Calculated properties

[r²SCAN+rVV10] rearranged fluorinated (-111)-oriented monoclinic ZrO2 surface with F, after adsorption of 4.5 × 10¹⁴ HF molecules/cm², removal of one surface atom as ZrF4(g), 1.33 nm² supercell (remark: not checked against measurements; a rebuilt layer, which a real surface needn't reach; an upper bound): removal energy (at the easiest site found, with any ligands taken from the surface) = 2.79 eV
[r²SCAN+rVV10] amorphous HfO2 with 6.7 OH per nm², full inhibitor layer of butanoic acid (bound by nPrCOOH + OH* → C4H7O2* + H2O), 1.19 nm² cell, 5.0 molecules per nm² (remark: this method missed its lab check on layers' densities and losses; one patch of a glass that a learned potential made): mean reaction energy per molecule = -0.67 eV, reaction energy of putting back the most weakly held molecule = -0.18 eV
[LDA] ZrO2:Sc (Pca2₁, 6.25% cation-site substitution, 1.56% of O sites vacant for charge balance), film orientation (001), 0% biaxial strain, single quasi-random Zr30Sc2O63 supercell, lowest unconstrained path located for switching 32 formula units (remark: not checked against measurements; the path passes a structure below both polar states): switching barrier = 30.3 meV per formula unit
[r²SCAN-D4//ωB97X-D3(BJ)] gaseous AlMe2(Me-amd), name: (N,N'-dimethylacetamidinato)dimethylaluminium (remark: not checked against measurements; the ion is at best metastable; a dipole-bound anion wouldn't show in this basis): adiabatic electron affinity = -0.51 eV
[LAK with a full core hole on r²SCAN geometries] low-density a-InGaZnO4 model with ρ = 5.24 g·cm⁻³, O atom (neighbours Ga at 1.85 Å (which has 4 O), In at 2.07 Å (5 O), Zn at 2.07 Å (5 O)), non-defective cell, melt-quench realization 2, spectrum broadened by 1 eV, photon energies calibrated using the experimental ZnO peak (remark: such values missed their lab check; a learned potential made the glass): onset of the O K-edge absorption (where the cross-section reaches 0.25 Mb) = 531.75 eV, centroid of the O K-edge absorption (over 528 to 548 eV) = 538.49 eV, peak energy of the O K-edge absorption (the only peak) = 535.0 eV
[RPBE on r²SCAN geometries] Ru at an Cu site in a-Cu50Zr50, site average (remark: not checked against measurements; a learned potential made the glass): substitution energy (against bulk Ru and bulk Cu) = -0.60 eV
[HSE06-D3(BJ)//r²SCAN+rVV10] (100)-oriented HfF4 surface, reaction Hf* + F* + iPrOH(g) → Hf(OiPr)* + HF(g) at a top Hf atom (originally bonded to 6 F), 1.52 nm² supercell (remark: not checked against measurements): reaction energy of the ligand's uptake = -0.24 eV
[r²SCAN ΔSCF on HSE06 geometries] nitrided SiO2 on the (0001) and (000-1) faces of 4H-SiC, Si atom (bonded to 4 C at 1.85 to 1.91 Å; 4.8 Å from the defect's centre; 5.8 Å into the 4H-SiC from the interface at the Si face (0001) of 4H-SiC) at interstitial H (charge -1; 2.5 Å into the 4H-SiC from the interface at the Si face (0001) of 4H-SiC) in a stack (remark: atoms' shifts narrowly missed their lab check; one small model of the interface; the frozen core made Si's shifts 12% too large in test molecules): core-level Si 2p binding-energy shift (relative to the mean line inside the 4H-SiC without the defect) = -0.48 eV
[scalar-relativistic r²SCAN] pair of neutral Pd and Pb atoms in vacuum, lowest-energy state found, μ > 0 for Pb(δ+) polarity: dipole moment (1.5 Å apart) = 0.96 D, dipole moment (1.6 Å apart) = 0.67 D, dipole moment (1.8 Å apart) = 0.83 D, dipole moment (2 Å apart) = 0.91 D, dipole moment (2.2 Å apart) = 1.14 D, dipole moment (2.4 Å apart) = 1.44 D
[GGA-PBEsol] tetragonal (P42/nmc) HfO2 with Ba on 6.25% of the cation sites and compensating vacancies on 3.12% of the O sites, clamped to the polar phase's (001) plane at 0% biaxial strain, in its own lowest orientation, one quasi-random Hf30Ba2O62 cell (remark: not checked against measurements; the tetragonal cell is distorted, and is tetragonal only on average): calculated band gap (counting any defect levels) = 4.15 eV
[r²SCAN] bcc W(110) / 4 atomic planes of W2N (fcc metal with ordered N in half of its octahedral holes)(001) / bcc W(110) junction, layers given from bottom to top, coincidence supercell of 8:3:8 surface cells, strain ≤ 3%, close-packed directions rotated by 8° then 8° from one crystal to the next (remark: an idealized interface; a layer is distorted or partly rebuilt; a lower structure may exist): interlayer spacing (between the W2N and the upper W) = 2.27 Å, shortest N-W distance (between the W2N and the upper W) = 2.12 Å, shortest W-W distance (between the W2N and the upper W) = 2.52 Å
[B2GP-PLYP-D3(BJ)//ωB97X-D3(BJ)] gas-phase dissociation SnMe3(CH2SiMe3) → SnMe3 + CH2SiMe3 (remark: not checked against measurements): bond dissociation energy at 0 K = 3.04 eV
[ωB97X-D3(BJ)] gaseous OSiMe3⁻, singlet, anion of: trimethylsiloxyl radical: zero-point energy = 3.062 eV
[a mean-field microkinetic model on rev-vdW-DF2 (worse than guessing on published processes)] Ni(acac)2/Al(C2H5)3 thermal ALD process for NiAl on Al/Ni-terminated NiAl(110), doses: 10 Pa for 2 s then 100 Pa for 10 s, with 5 s purges, acac: acetylacetonate (remark: this model missed its lab check; the model has no sink for the precursor's carbon, so any that stays limits growth; no growth of NiAl, with solid C favoured; that may be false, as this functional puts deposition too far uphill; not yet steady): net Al growth per cycle (200 °C) = 0.010 atoms/nm², net Ni growth per cycle (200 °C) = 0.043 atoms/nm²
[LDA] Hf-substituted wurtzite AlN (cation-site fraction 6.25%) with compensating cation vacancies (cation-site fraction 2.08%), (0001)-oriented film at +2% biaxial strain, single Al44Hf3N48 special quasirandom structure, monodomain (remark: not checked against measurements): piezoelectric constant e33 = 2.47 C/m², piezoelectric constant e31 = -0.54 C/m², piezoelectric constant e15 = -0.23 C/m², piezoelectric constant e31,f of a clamped film = -1.68 C/m²
[r²SCAN+rVV10] La,Ge-codoped polar orthorhombic (Pca2_1) Hf0.5Zr0.5O2 with La on 6.25% and Ge on 3.12% of the cation sites and compensating vacancies on 1.56% of the O sites, cell and ions relaxed to zero stress, single Zr15Hf14La2GeO63 SQS cell, single-domain state, 1 along the long axis, 3 along P measured from the fluorite phase (remark: not checked against measurements): elastic constant C11 = 328 GPa, elastic constant C22 = 369 GPa, elastic constant C33 = 368 GPa, elastic constant C23 = 130 GPa, elastic constant C13 = 114 GPa, elastic constant C12 = 135 GPa
[RPBE//r²SCAN+rVV10] H-covered Ge(001)-2×1, with its top layer of Si, reaction H* + H* → H2(g) (recombinative desorption) at the two atoms of one dimer (Si-H and Si-H), 2.56 nm² supercell (remark: r2SCAN+rVV10 missed its lab check on barriers): activation barrier = 2.44 eV, reverse barrier (from the adsorbed products) = 0.69 eV
[HSE] an O vacancy near the interface of Al2O3 on Al0.25Ga0.75N(0001), 3.6 Å into the amorphous Al2O3 from interface 1, the Ga face, (0001), of Al0.25Ga0.75N against Al2O3, at a site bonded to 3 Al, Fermi level at the VBM of Al0.25Ga0.75N, against O2 molecules (remark: one site in one model; includes a wider rearrangement of the stack; not converged with the cell's size; a lower structure may be missing; not checked against measurements): formation energy (charge +2) = 0.16 eV
[GGA-PBEsol] zinc-blende SiC, vanadium-for-C substitution, +3 charge state, V relaxes to an interstitial-like position next to the vacated site: on-site force constant of V (softest direction) = 26.2 eV/Å², on-site force constant of V (intermediate direction) = 30.6 eV/Å², on-site force constant of V (stiffest direction) = 30.6 eV/Å²
[r²SCAN on r²SCAN+rVV10 geometries] gaseous triisopropylaluminium (Al(iPr)3), C atom (bonded to 3 H and C; one of 6 alike), single molecule in vacuum: Bader charge of C (ground state) = 0.01 e, Bader charge of C (with the core hole, counting its charge) = -1.10 e, range of the initial-state C 1s shifts over the like atoms (highest less lowest) = 0.21 eV
[transition-state theory on HSE06-D3(BJ)//r²SCAN+rVV10] non-crystalline Si3N4 with 4.3 surface NH2 and 4.3 surface NH per square nanometer, reaction RuO4 → RuO4* (in which the surface's Si-N bond parts) at a full inhibitor layer of methanesulfonic acid (bound by MeSO3H + NH2* → CH3SO3* + NH3; 3.4 per nm²), less one molecule per cell,, 1.16 nm² periodic slab, gas held at 10 Pa (remark: not checked against measurements; a structure isn't fully relaxed; from a constrained structure, not a true saddle; its edge-sharing tetrahedra may be unusually reactive; one patch of a glass that a learned potential made; the slab has a lower form; with estimated vibrations): log10 of the rate constant of the reaction from the adsorbed state in s⁻¹ (250 °C) = -21.7
[HSE06-D3(BJ)//r²SCAN+rVV10] a-SiO2 with 4.1 Si-CH3 groups/nm², etch step (*O)3Si(CH3) + HF(g) + H2O(g) → (*O)2SiF(CH3) + *OH + H2O(g) (HF breaking the Si-O back bond, with H2O as the proton's relay), Si center with bond distances of 1.62, 1.64 and 1.67 Å to O and 1.85 Å to C before reaction, 1.62 Å bond cleaved, 1.45 nm² simulation cell (remark: one patch of a glass that a learned potential made; one site of one small amorphous model): calculated gap of the thin slab with its surface states (before the step) = 6.96 eV, highest occupied level of the slab (before the step, relative to vacuum) = -7.94 eV, lowest unoccupied level of the slab (before the step, relative to vacuum) = -0.98 eV, calculated gap of the thin slab with its surface states (at the transition state) = 6.86 eV
[PBEsol ΔSCF on r²SCAN+rVV10 geometries] fluorinated (111) face of bixbyite-structured Y2O3 carrying 3.1 bridging fluorine atoms per square nanometer, surface Y atom (bonded to 3 O and 3 F; 1.3 Å below the surface's top heavy atom) (remark: its lab check passed, but had no case like this; its calibration, in a metal, may not carry over; less sure for a transition metal in a compound): core-level Y 3d5/2 binding energy (from the vacuum level, calibrated to one measured line) = 161.86 eV
[r²SCAN+rVV10] unsupported 6-cation-layer HfO2 (-111) slab cleaved from the monoclinic P21/c phase, 2×1 cell, bare, doped with 1 Si for Hf per 87 Å² cell, dopants in the outermost cation layer (remark: not checked against measurements): mean effective coordination number of Si = 4.0, mean bond length of Si = 1.641 Å, mean Bader charge of Si = 3.19 e, mean change in the bond vectors far from the dopants = 0.01 Å
[optB88-vdW//rev-vdW-DF2] MoOBr3 adsorbed on Mo(110) with an O precoverage of 8.0 nm⁻², supercell area of 1.12 nm² (remark: the same calculation in rev-vdW-DF2 missed its lab check on clean surfaces; the layer rearranges into a higher form than its reference, and a lower one may exist): adsorption energy (negative if bound) = -3.97 eV, change in adsorption energy from the clean surface (positive if weaker) = 1.84 eV
[LAK with a full core hole on r²SCAN geometries] a-In–Ga–Zn–O with cation ratio In:Ga:Zn = 4:1:1, O atom (neighbours In at 2.16 Å (which has 6 O), In at 2.17 Å (6 O), In at 2.25 Å (5 O), In at 2.45 Å (6 O)), non-defective cell, melt-quench realization 3, spectrum broadened by 1 eV, photon energies calibrated using the experimental ZnO peak (remark: not checked against measurements; a learned potential made the glass): peak cross-section of the O K-edge absorption (1st of 3 peaks) = 1.23 Mb, peak cross-section of the O K-edge absorption (2nd of 3 peaks) = 0.75 Mb, peak cross-section of the O K-edge absorption (3rd of 3 peaks) = 0.37 Mb
[LDA] tetragonal (P42/nmc) Hf0.5Zr0.5O2 with Ga on 6.25% of the cation sites and compensating vacancies on 1.56% of the O sites, clamped to the polar phase's (001) plane at +1% biaxial strain, in its own lowest orientation, one quasi-random Hf15Zr15Ga2O63 cell (remark: not checked against measurements; the tetragonal cell is distorted, and is tetragonal only on average): shortest edge of the pseudocubic cell = 4.989 Å, middle edge of the pseudocubic cell = 5.035 Å, longest edge of the pseudocubic cell = 5.237 Å
[scalar-relativistic LDA] pair of neutral C and Mn atoms in vacuum, lowest state found, impact parameter b = 0, vs. Ecm (remark: not checked against measurements): distance of closest approach (at 1000 eV) = 0.3318 Å, distance of closest approach (at 3000 eV) = 0.2052 Å
[PBE0-D3(BJ)//ωB97X-D3(BJ)] dissociation of gas-phase InF3(C2H4) on electron capture into neutral F and a loose fragment complex of overall formula InF2(C2H4)⁻ (remark: not checked against measurements): thermochemical threshold energy at 0 K = 1.60 eV
[PBEsol ΔSCF on r²SCAN geometries] Si, S_Si–Au_Si pair, charge -1, atom: Si with 3 Si at 2.32 to 2.34 Å and 1 Au at 2.34 Å, 2.3 Å from the defect (remark: such values missed their lab check; one k-point can split like atoms by about 0.3 eV; the frozen core may make Si's shifts 10 to 20% too large): core-level Si 2p binding-energy shift (relative to the perfect crystal) = -0.94 eV
[RPBE] Al3Cu2 (No. 164), Cu_Al–V_Al defect complex (remark: the same calculation in r2SCAN missed its lab check on diffusion in compounds; its lowest form is Cu vacancy plus 2 × Cu on Al's site; a lower path may exist): migration barrier (in the basal plane) = 1.00 eV, activation energy of diffusion, formation plus migration (in the basal plane, stoichiometric crystal at 300 °C) = 1.16 eV, migration barrier counted from the lowest metastable state on its path (in the basal plane) = 0.60 eV, saddle-point energy relative to the unreconstructed defect (in the basal plane) = 0.70 eV, migration barrier (along c) = 1.02 eV, activation energy of diffusion, formation plus migration (along c, stoichiometric crystal at 300 °C) = 1.19 eV
[scalar-relativistic r²SCAN] pair of neutral Co and Ir atoms in vacuum, lowest state found, impact parameter b = 0, vs. Ecm (remark: not checked against measurements; r2SCAN's free Co atom has a configuration that isn't the lowest in CCSD(T); lacks spin-orbit coupling, which matters here): distance of closest approach (at 1 eV) = 1.665 Å, distance of closest approach (at 3 eV) = 1.604 Å, distance of closest approach (at 10 eV) = 1.471 Å, distance of closest approach (at 30 eV) = 1.289 Å, distance of closest approach (at 100 eV) = 1.063 Å